Calculated properties

We ran r2SCAN+rVV10 on KLuBeS3 (Cmcm) and found that its ΔHf is -1.8 eV per atom. We ran r2SCAN+rVV10 on rock-salt YbS (Fm-3m) and found that its ΔHf is -2.5 eV per atom. Experimentally, YbS (Fm-3m) has a formation enthalpy of -97.9 kcal/mol (298 K). We ran rev-vdW-DF2 on Tl2TaMoS4 (P-6m2) and found that its ΔHf is -0.8 eV per atom. When MoNiSi (Cmcm) is calculated with DFT (r2SCAN), the ΔHf is -0.5 eV per atom. We ran DFT (r2SCAN) on Cu2Al3 (P-3m1) and found that its ΔHf is -0.2 eV per atom. When NbCl4 (C2/m) is calculated with r2SCAN+D4, the ΔHf is -1.6 eV per atom. Measurements on it find a formation enthalpy of -694.5 kJ/mol (298 K). When BaAuSnBi (Cmcm) is calculated with DFT (r2SCAN), the ΔHf is -0.7 eV per atom. When BaB2C5 (C2) is calculated with DFT (PBEsol), the ΔHf is -0.2 eV per atom. When Cs2NiAs2 (Cmcm) is calculated with r2SCAN+rVV10, the ΔHf is -0.4 eV per atom. We ran vdW-DF-cx on K2InBr3 (I4/mmm) and found that its ΔHf is -1.4 eV per atom. We ran r2SCAN+rVV10 on CaSnSiS4 (P21) and found that its ΔHf is -1.1 eV per atom. When Ba4Hg2Te3 (P-3m1) is calculated with r2SCAN+rVV10, the ΔHf is -1.6 eV per atom. When AgAu(SeO4)2 (P1) is calculated with r2SCAN+rVV10, the ΔHf is -0.5 eV per atom. We ran DFT (r2SCAN) on HfTi2N (Cmmm) and found that its ΔHf is -1.1 eV per atom. We ran DFT (PBEsol) on TcIrPt (Cmcm) and found that its ΔHf is -0.2 eV per atom. We ran hybrid DFT (HSE06) on AgInS2 (R-3m) and found that its ΔHf is -0.5 eV per atom. We ran DFT (r2SCAN) on Li2YZn2As2 (R-3m) and found that its ΔHf is -0.7 eV per atom. We ran DFT (r2SCAN) on BaNiP2 (P21/c) and found that its ΔHf is -0.8 eV per atom. We ran r2SCAN+D4 on Nb7Se2 (I4/mmm) and found that its ΔHf is -0.4 eV per atom. We ran DFT (r2SCAN) on CaTi2N3 (P-3m1) and found that its ΔHf is -1.7 eV per atom. We ran DFT (r2SCAN) on InSnO3 (P-31m) and found that its ΔHf is -1.7 eV per atom. When Pt3Bi2Te2 (R-3m) is calculated with r2SCAN+rVV10, the ΔHf is -0.3 eV per atom. We ran DFT (r2SCAN) on Hf2SiO6 (Imm2) and found that its ΔHf is -3.3 eV per atom. When ZrNiP (P63/mmc) is calculated with DFT (r2SCAN), the ΔHf is -1.3 eV per atom.